r2SCAN meta-GGA predicts that ThZr5C5N in P21/m has a density of 7.59 g/cc, a cohesive energy of 7.49 eV per atom and a N(EF) of 0.137 per eV per atom.